According to r2SCAN+rVV10, against HSE06's band edges, an In-on-Cd substitution in Cd$_3$Tl$_2$Br$_8$ (R$\bar{3}$m) has a defect's deepest level, from the nearer band edge of 1.66 eV, a donor level below the conduction-band bottom of 1.66 eV and a defect's acceptor level, above the valence-band top of 2.25 eV.